Computed values

| compound | symmetry | case | functional | remark | result |
|---|---|---|---|---|---|
| Al3Ti | I4/mmm | randomly placed Al vacancies, D022 structure, 3.1 per 100 lattice sites, or 4% of the Al sites | LDA on PBEsol geometries | - | N(EF) 0.55 states/(eV atom) |
| amorphous SiO2 surface with 4.1 OH groups per nm² | - | gain peak (mostly the Si-O stretch of O bonded to Hf and Si) in the infrared difference spectrum (after less before, reacting groups only, field normal to the surface, 20 cm-1 line width) of the step O-H* + O-Hf(NEtMe)3* → (O)2Hf(NEtMe)2* + HNEtMe (earlier: Hf(NEtMe)4 binds at O-H and loses NEtMe as HNEtMe), computational cell 1.5 nm² in area | r2SCAN+rVV10 | such values missed their lab check in r2SCAN+rVV10; one small patch, and a learned potential made the glass; the product may have lower forms | harmonic frequency 1032 cm^-1 |
| 4H-SiC | P63mc | Si on C's site next to interstitial H, 4H polytype, charge +1, Cs symmetry, local vibrational mode: the 2nd highest of 3 | r²SCAN | - | fraction of the mode's kinetic energy localized on the defect's H atom 0.82; kinetic energy distribution (KED) fraction for one silicon atom 1.77 Å from the defect's hydrogen 0.04; kinetic energy distribution (KED) fraction for one silicon atom 1.48 Å from the defect's hydrogen 0.04; kinetic energy distribution (KED) fraction for one silicon atom 1.81 Å from the defect's hydrogen 0.03; inclination to the c axis of the motion of the hydrogen atom in the defect 89 degrees |
| isolated neutral Cs–Re atom pair | - | lowest-energy spin-unrestricted solution found | scalar-relativistic LDA | unlike r2SCAN's | net unpaired electron count at an internuclear distance of 0.7 Å 0.00; net unpaired electron count at an internuclear distance of 1.8 Å 2; net unpaired electron count at an internuclear distance of 2 Å 2; net unpaired electron count at an internuclear distance of 2.2 Å 2 |
| gaseous CH2FCHF | - | name: 1,2-difluoroethyl radical | ωB97X-D3(BJ) | - | zero-point energy 1.289 eV; smallest harmonic wavenumber 137 cm^-1; largest harmonic wavenumber 3227 cm^-1 |
| the reaction Ni(iPr-amd)2* + H* → Ni(iPr-amd)* + HiPr-amd* on Ni/Si-terminated NiSi(111) | - | HiPr-amd: N,N'-diisopropylacetamidine, iPr-amd: N,N'-diisopropylacetamidinate | r2SCAN+rVV10//rev-vdW-DF2 | this method puts whole depositions too far uphill | ΔEr (each adsorbed species calculated separately) -2.43 eV |
| one Re atom on free-standing monolayer 1H-MoS2 with two neighbouring S vacancies in the upper face | - | - | HSE06+rVV10 on r2SCAN+rVV10 geometries | the same calculation in r2SCAN+rVV10 missed its lab check; a lower state that displaces an atom of the sheet isn't counted | lowest-energy-site energy with respect to an adatom on the pristine monolayer -3.47 eV |
| La2Si2O7 (amorphous) | - | reaction Si-O + H2O → Si-OH + H-O of one molecule with one Si-O bond, one bond selected for low product energy, r = 1.62 Å, CN(attacked Si) = 4 O, CN(leaving O) = 1 Si + 2 La, angles to the bond at the leaving atom 100° and 145° | r2SCAN on r2SCAN+rVV10 geometries | barely checked against measurements; a learned potential made the glass; other bonds change too; probably about 0.2 eV too low, to judge by coupled cluster on molecules; the search is unsure in glasses with a metal; a higher saddle may lie on the way | TS energy (relative to the isolated molecule and bare glass) 0.83 eV |
| cubic nickel monoaluminide (NiAl) | Pm-3m, No. 221 | freestanding 0.72 nm thick membrane with (100) surface orientation, made, 5-atomic-layer slab, Al termination on both surfaces, ordered F overlayer adsorbed on the upper one at a coverage of 6.1 atoms/nm², 300 K, current ∥ [011] | PBEsol on rescaled r2SCAN geometries | not checked against measurements; for the clean film: a slightly lower magnetic state may exist | ballistic conductance normalized to the clean-film value in the same crystallographic direction 0.662 |
| SiIN(CH3)2* on Si-terminated TaSi2(10-12) | - | - | RPBE//rev-vdW-DF2 | the same calculation in rev-vdW-DF2 missed its lab check | formation energy against CH4(g), NH3(g), SiH4(g), HI(g) and H2(g) 0.99 eV |
| the gas-phase dissociative ionization e⁻ + MoF5(SH) → MoF5 + SH⁺ + 2 e⁻ | - | - | B2GP-PLYP-D3(BJ)//ωB97X-D3(BJ) | not checked against measurements | 0 K thermochemical threshold energy 11.76 eV |
| bare TiN(100) | - | inhibitor layer of trimethoxy(phenyl)silane (bound by SiPh(OMe)3 → SiC8H11O2* + CH3O*), 1.78 nm² cell | RPBE//r2SCAN+rVV10 | r2SCAN+rVV10 missed its lab check on layers' densities and losses; the full layer's count is a toss-up | differential reaction energy per molecule between coverages of 0.6 and 1.1 nm⁻² 0.76 eV; differential reaction energy per molecule between coverages of 1.1 and 1.7 nm⁻² 0.98 eV |